Simulation summary

| crystal | symmetry | case | method | remark | result | measured |
|---|---|---|---|---|---|---|
| K2LaScTe4 | C2/m | - | MACE-MPA-0+D3(BJ) (machine-learned potential) | - | atomic volume 34.4 A^3/atom | - |
| Ca2BiNbO6 | I4/m | - | PBEsol | - | me* 0.62 m_0 | - |
| Pt3NiGeSi3 | Pm | - | r2SCAN | doubtful: it includes the strain energy of another functional's geometry | formation energy per atom -0.57 eV/atom | - |
| wurtzite gallium mononitride | P63mc | at 10 GPa | PET-OMat-S (machine-learned potential) | - | compression modulus 210 GPa | GaN (wurtzite, P63mc) at ambient pressure: bulk modulus 195 GPa |
| GaTa | Cmmm | - | MACE-MPA-0 (machine-learned potential) | - | lowest q = 0 optical phonon frequency ν_opt (minus sign if imaginary) 61.51 1/cm | - |
| ordered In0.75Al0.25As | Cc | - | r2SCAN | - | calculated band gap Eg 0.61 eV | - |
| rock-salt SnP | Fm-3m | - | PET-OMAD-S (machine-learned potential) | - | compression modulus 78 GPa | - |
| NbSiAs | P4/nmm | - | AM05 | - | formation energy per atom -0.69 eV/atom | - |
| LaSbSc2O6 | R32 | - | CHGNet 0.3.0 (machine-learned potential) | - | atomic volume 13.2 A^3/atom | - |
| L12 TiCo3 | - | - | SevenNet-0 (machine-learned potential) | without LO-TO splitting | highest optical phonon frequency at Γ 246 1/cm | - |
| LiCdPO4 | Pnma | - | PBE0@PBE | - | calculated minimum vertical band gap 5.928 eV | - |
| CoPtNi | Imm2 | +1.5% uniaxial strain along [100] | vdW-DF-cx | - | net spin moment 0.94 μB/atom | - |
| AlBN2 | P3m1 | - | rev-vdW-DF2 | - | atomic volume 8.0 A^3/atom | - |
| SnZnTe2 | P-6m2 | - | LDA | - | calculated band gap Eg 0.54 eV | - |
| MnFePtNi5 | P4/mmm | -3% biaxial strain in the (100) plane, other dimensions held | PBEsol | - | net spin moment 1.16 μB/atom | - |
| GeBi2Te4 | - | sheet | PBE | doubtful | E_vac − E_CBM 4.30 eV | - |
| TaHfCN | P3m1 | on the lattice of TaNbCN | PET-OMat-S (machine-learned potential) | - | lowest q = 0 optical phonon frequency ν_opt (minus sign if imaginary) 108.3 1/cm | - |
| SiV2MoO10 | - | nanosheet, +3% uniaxial strain in its plane, at right angles to a shortest lattice vector | PET-OMat-S (machine-learned potential) | - | energy relative to the unstrained structure 2.733 meV per atom; 2D uniaxial stress σ (positive in tension) 1.138 N/m | - |
| Pb2Ge5C | P3m1 | - | MACE-MPA-0 (machine-learned potential) | - | elastic tensor component C44 15.79 GPa | - |
| Ag2SnCSiO7 | P21/m | - | r2SCAN | doubtful | directional harmonic mean hole mass ⟨1/mh*⟩⁻¹ 5.531 m_0 | - |
| LuGa2AlO6 | Cm | -1.5% biaxial strain in the (001) plane | PET-OMAD-S (machine-learned potential) | - | atomic volume 11.2 A^3/atom | - |
| ordered AlP0.5As0.5 | R3m | - | PET-OMAD-S (machine-learned potential) | without LO-TO splitting | highest optical phonon frequency at Γ 412 1/cm | - |
| BaSr2Ti3O9 | P4/mmm | - | PBE | - | formation energy per atom -3.13 eV/atom | - |
| wurtzite cadmium monosulfide | P63mc | - | CHGNet 0.3.0 (machine-learned potential) | - | lowest q = 0 optical phonon frequency ν_opt (minus sign if imaginary) 31.01 1/cm | - |
| ordered Sr0.5Ba0.5RuO3 | I-42m | - | PBE | - | D(E) averaged from about 0.2 eV below to about 0.2 eV above EF 0.435 states/eV per atom; spin polarisation of the electronic states near the Fermi level -27.69 %; maximum local spin moment 1.012 μB | - |
| hexagonal diiron phosphide | - | no spin | vdW-DF-C09 | doubtful: it includes the strain energy of another functional's geometry | ΔE relative to the FM-initialized calculation 77.41 meV per Fe atom | - |
| Cs2GeSnCl6 | P4/mmm | - | PBE | - | atomic volume 33.6 A^3/atom | - |
| gamma-titanium monoaluminide | P4/mmm | - | LDA | - | atomic volume 15.2 A^3/atom | - |
| FePt2Ni | P3m1 | - | LAK | - | net spin moment 1.09 μB/atom | - |
| WMo3S6Te2 | Imm2 | - | optB86b-vdW | doubtful: it includes the strain energy of another functional's geometry | formation energy per atom -0.81 eV/atom | - |
| In2GaAlN4 | Pm | - | PBEsol | - | unit-cell parameter a 5.473 Å; lattice constant b 3.331 Å; lattice parameter c 5.768 Å; theoretical density 6.038 g cm⁻³; average nearest-neighbor distance 1.965 Å; cell angle beta (conventional cell) 90.03 degrees | - |
| RhCo | R-3m | - | PBEsol | - | mean magnitude of the group velocity on the Fermi surface 3.595 10⁵ m/s; spin polarisation of the electronic states near the Fermi level -16.38 %; maximum local spin moment 1.718 μB; ħω_p (directional average) 7.680 eV; basal-plane Drude plasma energy ħω_p 7.976 eV; bare c-axis plasma frequency ωp,c 7.050 eV | - |